crystal; symmetry; system; method; remark; result
LiNbO3; R3c; cleavage on the (10-11) plane, LiNbO3-type structure, a corrugated cut whose sides interlock by 0.60 Å, with O outermost on both sides; r²SCAN+rVV10 on r²SCAN geometries; "not checked against measurements; may depend on the slab's thickness; this cut was chosen for its relaxed work, and a flat one may break fewer bonds"; unrelaxed cleavage energy (total for both faces) 5.07 J m-2
gaseous CuBr2; -; name: copper dibromide; G0W0@ωB97X-D3(BJ)//ωB97X-D3(BJ); not checked against measurements; "IE of occupied level 13, numbered from the top with degenerate levels merged 13.9 eV; IE of occupied level 14, numbered from the top with degenerate levels merged 14.4 eV; IE of occupied level 15, numbered from the top with degenerate levels merged 14.5 eV; IE of occupied level 16, numbered from the top with degenerate levels merged 14.7 eV; IE of occupied level 17, numbered from the top with degenerate levels merged 24.0 eV; IE of occupied level 18, numbered from the top with degenerate levels merged 24.1 eV"
amorphous indium gallium zinc oxide with an atomic ratio of In:Ga:Zn = 3:1:2; -; "O atom (neighbours Zn at 2.03 Å (which has 3 O), In at 2.15 Å (5 O), Zn at 2.16 Å (4 O), In at 2.26 Å (5 O); 2.55 Å from the defect) at an O vacancy holding one H (charge -1; as H on metal; the missing O was bonded to 1 In and 3 Zn; nearest metals Zn at 1.7 Å, Zn at 1.9 Å, In at 2.0 Å, Zn at 2.1 Å and Zn at 3.3 Å)"; LAK ΔSCF on r²SCAN geometries; "not checked against measurements; a learned potential made the glass; it may ionize in a larger cell; metals trap two of the electrons, and in HSE06 such forms are almost never as stable as charge +1; without the cell's charged background, about 0.2 eV higher per unit of positive charge"; core-electron binding energy shift ΔCEBE of O 1s from the O mean in the defect-free film -0.34 eV
aqueous-phase oxidation of Ga(OH)2(H2O)-SbH2 (a model cluster for GaSb) with Br2 at the Ga-Sb bond; -; 3 further explicit waters, etchant at 1 mol/L, an alternative to the lowest path found, one-step oxidation; ωB97M-V/SMD//B3LYP-D4; "this method missed its lab check; the metal has fewer neighbors than in many solids, so may react far more easily than its film; the metal may hold too few waters; ωB97M-V's barriers on metals are below measured ones"; Gibbs free energy barrier at 25 °C (largest rise from the reactants or any preceding minimum) 33.8 kJ mol⁻¹
reaction Ni(PF3)* → Ni* + PF3* on Ni-terminated δ-Ni2Si(100) (axes b < a < c) precovered with 15.3 Si per nm²; -; 1.05 nm² cell; rev-vdW-DF2; this method missed its lab check on clean surfaces' barriers; "E_TS − E_IS, with the adsorbed reactant as initial state 1.07 eV; E_TS − E(separately adsorbed products) 0.28 eV"
SiC; No. 186; N interstitial at the C-core 90° basal Shockley partial dislocation, 4H polytype, Burgers vector 1/3⟨1-100⟩, line along ⟨11-20⟩, glide plane (0001), core structure: glide set, with the double-period reconstruction, one defect per 12.3 Å of line; r2SCAN; -; "nearest-neighbor distance of N in bulk, q = 0 1.38 Å; Löwdin atomic charge on N in the bulk (q = 0) -0.73 e; Hirshfeld magnetic moment of N in the bulk in charge state 0 0.10 Bohr magnetons; relaxation volume in the bulk, charge state 0 11.5 Å^3"
anatase TiO2; No. 141; point defect N_O, net spin 1 μB at charge +2 and 0 μB at charge +1, in a metastable form at charge +1; HISS; "one charge is never the lowest (negative U); it has rearranged away from the named sites; a lower electronic state was found; such values missed their lab check"; "E(q = +2, R_eq of q = +1) − E(q = +2, R_eq of q = +2) 1.50 eV; E(q = +1, R_eq of q = +2) − E(q = +1, R_eq of q = +1) 1.46 eV"
initially clean cubic TaN(100) with 7.8 nm⁻² of N replaced, each by 2 O; -; reaction N(surface) + 2 H2O(g) → 2 O(surface) + NH3(g) + 1/2 H2(g), 0.77 nm² cell; rev-vdW-DF2//r²SCAN+rVV10; "not checked against measurements; a rebuilt layer, which a real surface needn't reach; r2SCAN+rVV10's magnetism here may be an artefact; the slab may be too thin; the starting surface has a lower form"; "mean ΔE_rxn from zero up to this coverage -2.52 eV; mean energy change of the reaction on going from 5.2 nm⁻² to this coverage -1.78 eV"
(101) ZnF2 surface; -; reaction Zn* + F* + Hacac(g) → Zn(acac)* + HF(g) at a top Zn atom (originally bonded to 5 F), 1.32 nm² cell; RPBE//r²SCAN+rVV10; not checked against measurements; ΔE_uptake of the ligand 0.29 eV
hexagonal La2O3; -; N_O-Zr_La, charge +3, spin 1/2, on the O site with 4 La at a mean 2.39 Å, about C1 symmetry, nucleus: N with 1 O at 1.36 Å, 1 Zr at 2.25 Å and 3 La at 2.57 to 3.26 Å, part of the defect and with the most spin; PBEsol on HSE06 geometries; -; "isotropic hyperfine parameter A_iso of ¹⁴N 15.0 MHz; axial part b of the ¹⁴N hyperfine interaction (A∥ = a_iso + 2b) 29.6 MHz; ¹⁴N NQCC -5.98 MHz; spin-up minus spin-down electron count in the atom's Voronoi cell 0.605 electrons"
diffusion of the pair of substitutional Cu and a vacancy on Ti sites along the Σ17 (410)[001] symmetric tilt grain boundary in rock-salt TiN; -; -; RPBE; not checked against measurements; "diffusion barrier along [001] 2.83 eV; diffusion barrier along [1-40] 3.25 eV; minimum migration barrier over directions, relative to the bulk value 0.21 eV; migration barrier in the easiest direction minus the bulk's, plus the segregation energy -1.32 eV"
GaSb; F-43m; under a constant hydrostatic pressure of 4 GPa, in shear on (111) along [11-2], other stresses relaxed, stress and strain counted from the hydrostatic state; r2SCAN; -; stiffness of the softest long-wavelength acoustic mode at a shear strain of 21% 3.0 GPa
hydroxylated α-Al2O3(1-102), with 4.1 terminal OH and 4.1 bridging OH per nm²; -; "surface Al atom (bonded to 5 O, and to O of the adsorbate; 1.6 Å below the adsorbate-free surface's top heavy atom; one of 2 alike) beside reacted acetylacetone (enol) (split into C5H7O2 (on Al) and H (on O)), coverage 0.82 per nm²"; r²SCAN+rVV10; other products may be lower; "shortest Al–O bond length 1.79 Å; length of the longest aluminum–oxygen bond 2.03 Å; surface–adsorbate Al–O bond length 1.99 Å"
polar orthorhombic (Pca21) Hf0.5Zr0.5O2 with Zn on 6.25% of the cation sites and W on 6.25% of the cation sites; -; stress-free, one quasi-random Hf14Zr14Zn2W2O64 cell, uniform polarization reversal with oxygen crossing the cation planes, through Pbcm; r²SCAN+rVV10; "this method missed its lab check; real films switch at far lower fields"; "intrinsic switching field from the maximum slope of the energy path, forward 14.9 MV/cm; backward-switching intrinsic E_c, from the steepest gradient of the energy–polarization path 13.9 MV/cm"
HCHO(ads) → HCO(ads) + H(ads) on Mo(110) at an I precoverage of 6.2 nm⁻²; -; 1.12 nm² cell; optB88-vdW//rev-vdW-DF2; "the same calculation in rev-vdW-DF2 missed its lab check on clean surfaces' barriers; any barrier to entering the layer is left out"; E_TS − E(gas-phase reactant) -0.95 eV
amorphous indium gallium zinc oxide with an atomic ratio of In:Ga:Zn = 4:1:1; -; "O atom (neighbours In at 2.02 Å (which has 5 O), In at 2.03 Å (6 O), Zn at 2.09 Å (5 O); 3.99 Å from the defect) at an O vacancy (charge +2; the missing O was bonded to 4 In; nearest metals In at 2.0 Å, In at 2.6 Å, In at 2.6 Å, In at 2.7 Å and In at 3.6 Å)"; LAK with a full core hole on r²SCAN geometries; "such values missed their lab check; a learned potential made the glass; includes a lasting rearrangement of the glass"; "defect-induced shift of the same atom's O K-edge onset -0.20 eV; O K-edge absorption centroid shift relative to the same atom without the defect -0.19 eV"
SiH2Cl2* → SiH2Cl* + Cl* step on a CoSi(100) slab with Co/Si termination and 3.2 Me-amd per nm² already adsorbed; -; 1.56 nm² cell, Me-amd: N,N'-dimethylacetamidinate; r²SCAN+rVV10//rev-vdW-DF2; "the same calculation in rev-vdW-DF2 missed its lab check on clean surfaces' barriers; the layer has a lower arrangement that the search missed; any barrier to entering the layer is left out; the slab's lower magnetic state isn't used"; E_TS − E(gas-phase reactant) -0.27 eV
H interstitial near the interface of SiO2 on both c-plane faces of 4H-SiC (model no. 3); -; 4.9 Å into the 4H-SiC from interface 1, the Si face, (0001), of 4H-SiC against SiO2, bonded to 1 C + 1 Si at charge +1, bonded to 3 Si at charge -1; r2SCAN; "one site in one model; the same calculation in HSE06 missed its lab check"; effective correlation energy U for defect charge q = 0 -1.04 eV
Si vacancy with added 2 H near the interface of HfO2/SiO2 on Si(001); -; 3.0 Å into the Si from interface 1, the upper (001) face of Si against SiO2; r2SCAN; "one site in one model; one charge is only metastable; the same calculation in HSE06 missed its lab check"; "thermodynamic charge-state transition energy (+1/0) from the top of the silicon valence band -0.19 eV; thermodynamic charge-state transition energy (-1/-2) from the top of the silicon valence band 1.01 eV"
a-In-Zn-O (cation ratio In:Zn = 1:2); -; "O atom (bonded to 1 In and 3 Zn; 2.73 Å from the defect) at interstitial H (charge -1; as H on metal; nearest metals Zn at 1.9 Å, In at 1.9 Å, Zn at 1.9 Å, Zn at 3.2 Å and Zn at 3.2 Å)"; LAK on r²SCAN geometries; "such values missed their lab check; a learned potential made the glass; usually not the lowest form at this charge; includes a lasting rearrangement of the glass"; ¹⁷O C_Q 3.77 MHz
orthorhombic Hf0.5Zr0.5O2(100) on amorphous SiO2; -; "Hf atom (bonded to 1 H at 1.96 Å and 6 O at 1.97 to 2.80 Å; bonded to the added H; 1.3 Å into the orthorhombic Hf0.5Zr0.5O2 from the interface) at an O vacancy with added 2 H (charge 0; 0.3 Å into the amorphous SiO2 from the interface) in a stack"; r²SCAN ΔSCF on HSE06 geometries; "atoms' shifts narrowly missed their lab check; one small model of the interface; the alloy is an ordered stand-in; atoms move off their sites; the frozen core made Hf's shifts 21% too large in test molecules"; Hf 4f binding-energy shift relative to the defect-free orthorhombic Hf0.5Zr0.5O2 mean line -0.29 eV
phosphorus at the coincidence-lattice interface between the (111) face of Rh and the (001) face of TiN; -; one solute atom per 1.00 nm², matched at 16:11 surface cells, rotated by 4.3°, TiN strained by 2.4% and -0.8%; r2SCAN; "this method missed its lab check; an idealized interface, with no sites tried inside the TiN; the host has moments that may be an artifact"; "Rice-Wang ΔW_sep per solute, solute retained on the cleaved TiN surface (< 0 embrittling) 1.30 eV; change in work of separation per unit area, solute on the TiN fracture surface 0.21 J m-2"
diffusion of the pair of substitutional Ru and a vacancy on Si sites along the (112)[1-10] symmetric tilt grain boundary in C11b WSi2; -; -; RPBE; not checked against measurements; "diffusion barrier along [1-10] 2.10 eV; diffusion barrier along [11-1] 2.23 eV; minimum migration barrier over directions, relative to the bulk value 1.19 eV; migration barrier in the easiest direction minus the bulk's, plus the segregation energy -1.21 eV"
adsorbate-free Rh(111); -; C atom (bonded to 2 C, and to 2 Rh of the surface) of intact adsorbed dicobalt hexacarbonyl tert-butylacetylene, coverage 1.01 per nm²; r²SCAN ΔSCF on r²SCAN+rVV10 geometries; "not checked against measurements; partly dissociated, with a bond stretched by over 18%; at best metastable, as a reacted form is lower"; "core-level C 1s binding-energy shift (relative to C bonded to 2 C and 2 Co in gaseous CCTBA, after adding the adsorbate-free surface's work function) -1.56 eV; initial-state part of the C 1s shift (relative to C bonded to 2 C and 2 Co in gaseous CCTBA, after adding the adsorbate-free surface's work function) 0.78 eV; final-state (screening) part of the C 1s shift (relative to C bonded to 2 C and 2 Co in gaseous CCTBA, after adding the adsorbate-free surface's work function) -2.34 eV"
Mo3Al; Pm-3n; Cr on Al's site; PBEsol on r²SCAN geometries; not checked against measurements; dissolution energy of Cr with elemental bulk Cr and Al as reference states 1.80 eV
luzonite Ga3AlAs4; P-43m; Cr on Al's site, an ordered alloy; r²SCAN with HSE06 band edges; "less sure for a partly filled d or f shell; this method missed its lab check"; "transition level ε(1+/0) measured from the VBM 0.42 eV; transition level ε(1+/0) measured down from the CBM 1.25 eV; transition level ε(0/1−) measured from the VBM 0.96 eV; transition level ε(0/1−) measured down from the CBM 0.71 eV"
GaAs(110) surface without adsorbates; -; reaction AlMe3 → AlMe2* + Me* (dissociative adsorption), 1.35 nm² cell; r²SCAN+rVV10; -; "product-state bond length of the newly formed Al–As bond 2.44 Å; product-state bond length of the newly formed C–Ga bond 1.97 Å"
adsorbate-free Co(0001); -; "C atom (bonded to 3 H and N; one of 4 alike) of intact adsorbed SiMe2(NMe2)2, coverage 1.19 per nm²"; PBEsol ΔSCF on r²SCAN+rVV10 geometries; "not checked against measurements; the hole is probably overscreened in this small cell"; C 1s CLS (reference: C bonded to 3 H and N in gaseous BDMADMS, adsorbate-free surface WF added) -0.21 eV
hydroxylated monoclinic HfO2(-111), with 2.3 terminal OH and 2.3 bridging OH per nm²; -; P atom (bonded to 3 Cl) of intact adsorbed PCl3, coverage 0.76 per nm²; r²SCAN on r²SCAN+rVV10 geometries; at best metastable, as a reacted form is lower; initial-state Bader charge of P (no core hole) 1.52 e
CeO2; No. 225; fluorite-type structure, in tension along [100], other stresses relaxed; r2SCAN; run without spin, though a magnetic state lies lower at the highest stress; lowest normal-mode frequency of a small supercell at tensile strain ε = 5% (centre-of-mass translations omitted, negative for an unstable mode) 1.75 THz
amorphous Ga-Zn oxide (Ga:Zn = 2:1); -; "Ga atom (bonded to 4 O; 2.80 Å from the defect) at interstitial H (charge +1; as a hydroxyl; nearest metals Zn at 2.4 Å, Ga at 2.5 Å, Ga at 2.8 Å, Ga at 2.8 Å and Ga at 2.9 Å)"; HSE06 on r²SCAN geometries; "such values missed their lab check; a learned potential made the glass; includes a lasting rearrangement of the glass"; ⁷¹Ga C_Q 18.2 MHz
the aqueous cleavage of the Si-C bond of Si(CH3)(OH)2-CH3 (a cluster model of a low-k organosilicate) by water; -; 3 further explicit waters, in pure water, dissociative path; ωB97M-V/C-PCM//B3LYP-D4; this method missed its lab check; "Gibbs free energy of the reactant complex relative to the separated reactants at 25 °C 9.2 kJ mol⁻¹; Gibbs energy of the first transition state relative to the separated reactants (Si-C breaks and 3 H transfers, 25 °C) 208.7 kJ/mol; ΔG(separated reactants → intermediate) for bond cleavage without replacement at 25 °C 112.2 kJ mol⁻¹; ΔG_PC relative to isolated reactants (T = 25 °C) -82.5 kJ mol⁻¹"